r2SCAN+U predicts that CaNiCoF$_6$ (space group No. 102) (absolute temperature 300 K) has a frequency below which heat is carried (50%) of 76 cm-1 and a frequency below which heat is carried (90%) of 220 cm-1.
DFT-r2SCAN predicts that KNaLaTaO5 (space group P4/nmm) has a strongest infrared line of 340 cm-1, a strongest infrared line's intensity of 2033 km/mol, a total infrared intensity of 5557 km/mol and a highest polar longitudinal frequency of 856 cm-1.
DFT-r2SCAN predicts that NaSmS$_2$ (space group No. 166) (absolute temperature 600 K) has a frequency below which heat is carried (50%) of 67 cm-1 and a frequency below which heat is carried (90%) of 117 cm-1.
DFT-r2SCAN predicts that ScSe$_2$ (space group No. 12) (absolute temperature 300 K) has a cubic forces at classical thermal displacements percent of harmonic of 18, a four phonon percent of heat carrying phonons scattering of 4 and a tunnelling percent of conductivity of 3.
DFT-r2SCAN gives BaPdF$_4$ (space group No. 140) an electron Frohlich coupling of 6.63 and a mean longitudinal polar phonon of 33 meV.
DFT-r2SCAN gives RbBe2(BO3)F2 (space group R-3c) a mean phonon frequency (Rb) of 79 cm-1, a mean phonon frequency (Be) of 704 cm-1, a mean phonon frequency (B) of 939 cm-1, a mean phonon frequency (O) of 571 cm-1 and a mean phonon frequency (F) of 276 cm-1.
r2SCAN + spin-orbit coupling gives hole carriers in xenotime holmium orthophosphate a Seebeck coefficient at 600 K (doping 1e+18 per cm³) of 807 μV/K, a Seebeck coefficient at 600 K (doping 1e+19 per cm³) of 609 μV/K, a Seebeck coefficient at 600 K (doping 1e+20 per cm³) of 412 μV/K and a Seebeck coefficient at 600 K (doping 1e+21 per cm³) of 232 μV/K.
DFT-r2SCAN gives half-Heusler TaRhSn (absolute temperature 300 K) a median free path (heat carriers) of 59 nm, a median speed (heat carriers) of 2.5 km/s and a median lifetime (heat carriers) of 19 ps.
r2SCAN + spin-orbit coupling predicts that holes in chalcopyrite CuInS2 (space group I-42d) (remark: The undoped crystal's own electrons and holes change the coefficient by 10 μV/K or more up to 10¹⁹ per cm³ at 600 K and up to 10²⁰ at 900 K, and the second set's often at heavier doping and lower temperature too. Those values, of which some even have their sign reversed, hang on the gap, and on giving electrons and holes the same relaxation time. r2SCAN usually makes a gap too narrow. HSE06 gives these bands a gap of 1.19 eV) has a Seebeck coefficient at 900 K (doping 1e+18 per cm³) of -126 μV/K, a Seebeck coefficient at 900 K (doping 1e+19 per cm³) of 43 μV/K, a Seebeck coefficient at 900 K (doping 1e+20 per cm³) of 348 μV/K and a Seebeck coefficient at 900 K (doping 1e+21 per cm³) of 181 μV/K.
r2SCAN and HSE06 gives Gd$_3$Y$_{13}$O$_{24}$ (space group No. 5) an elastic constant (C44) of 73.3 GPa, an elastic constant (C55) of 53.8 GPa, an elastic constant (C66) of 71.8 GPa, an elastic constant (C15) of 0.3 GPa, an elastic constant (C25) of 0.1 GPa and an elastic constant (C35) of 0.3 GPa.
DFT-r2SCAN gives sulvanite-type copper niobium sulfide a static permittivity of 6.4.
DFT-r2SCAN predicts that CaZnF$_4$ (space group No. 88) has an electronic permittivity of 2.27, an ionic permittivity of 10.0, a refractive index of 1.51, a birefringence of 0.009, a reflectance below the gap of 0.041 and an electronic polarisability of 5.40 Å³ per formula unit. When CaZnF4 (I41/a) is measured, the refractive index is 1.455 (at 589 nm, along c).